RuCuAl4 [Cmmm], -1.5% biaxial strain in the (100) plane | SevenNet-l3i5 (machine-learned potential) | atomic volume: 14 A^3/atom